Simulation summary

When SiClCH3(ads) → SiCH3(ads) + Cl(ads) on the Mo(110) surface is calculated with rev-vdW-DF2 (remark: not checked against measurements), the ΔE_rxn (species adsorbed separately) is -1.65 eV.